Calculated properties

[HSE06 on r2SCAN geometries] amorphous In-Zn oxide (In:Zn = 1:5), H atom (of a hydroxyl; nearest O at 0.994 and 3.08 Å; its O has Zn at 1.91 Å (which has 4 O), Zn at 1.94 Å (4 O), Zn at 2.13 Å (5 O)) at interstitial H (charge -1; as a hydroxyl; nearest metals Zn at 2.0 Å, Zn at 2.3 Å, Zn at 2.5 Å, Zn at 2.5 Å and Zn at 2.8 Å) (remark: such values missed their lab check, which had only other elements; a learned potential made the glass; it may ionize in a larger cell; metals trap two of the electrons, and in HSE06 such forms are almost never as stable as charge +1): quadrupole coupling C_Q of ²H = 0.215 MHz, field-gradient asymmetry η = 0.07